First-principles data

When the rock salt-structured NaCl (110)–Mg (0001) interface is calculated with r2SCAN+rVV10 with HSE06 band edges, the ΦBn is 2.06 eV. When a Hf2Ge (101) contact to BaMg2Bi2 (0001) is calculated with r2SCAN+rVV10 with HSE06 band edges (remark: this method failed a lab check: a barrier's change between two metals on one substrate), the ΦBn is 0.36 eV. When ZnGeAs2 (100) with an AlAs (100) overlayer, coincidence cell 3 is calculated with HSE06 (remark: not checked against measurements), the Ev(film) - Ev(substrate) is -0.57 eV and the Ec(film) - Ec(substrate) is 0.36 eV. We ran r2SCAN+rVV10 on Cu(111) on CaWO4(001) (scheelite structure) (remark: this method failed a lab check: a work of adhesion's change between two substrates) and found that its reversible work per unit area to separate the interface into two free surfaces is 0.52 J/m^2, its adhesion energy Wad (capped at twice the metal's surface energy) is 0.52 J/m^2 and its Young's contact angle is 136 deg. We ran r2SCAN with HSE06 band edges on La3Sn7 on AlN(10-10) (remark: this method failed its lab check) and found that its ΦBn is 2.61 eV and its ΦBp is 3.00 eV. We ran r2SCAN+rVV10 on the Sr-terminated orthorhombic perovskite-structured SrSnO3 (010)–Au (001) interface and found that its interfacial distance is 2.68 angstrom. We ran r2SCAN+rVV10 with HSE06 band edges on Fm-3m Al(111) on Fddd Ag2SeO4(001) (remark: this method failed a lab check: a barrier's change between two metals on one substrate) and found that its ΦBn is 0.66 eV and its ΦBp is 1.38 eV. We ran r²SCAN on Ru2Si on Si(001), with segregated Te and found that its areal energy density of the interface is 0.12 J/m^2. We ran r2SCAN+rVV10 on the Nb (110)/single-layer MoS2 junction and found that its unrelaxed work of adhesion is 2.410 J/m^2, its interlayer distance is 1.971 angstrom, its contact work function is 4.684 eV and its vacuum level change (sheet-covered minus bare surface) is 0.213 eV. We ran r2SCAN+rVV10 with HSE06 band edges on a CoSi (110) contact to MoO3 (100) (remark: this method failed a lab check: a barrier's change between two metals on one substrate) and found that its ΦBn is 0.18 eV and its ΦBp is 3.02 eV. When ScRh on 6H-SiC(0001) is calculated with r²SCAN, the areal energy density of the interface is 1.61 J/m^2. When MoSi2(110)/Si(001) junction with Pt replacing Mo at the interface (1.12 x 10^14 cm^-2) is calculated with r²SCAN (remark: another sort of site lies lower; an idealized interface; this method failed its lab check), the electron Schottky barrier height is 0.58 eV and the Schottky barrier height to p-type material, φBp is 0.20 eV.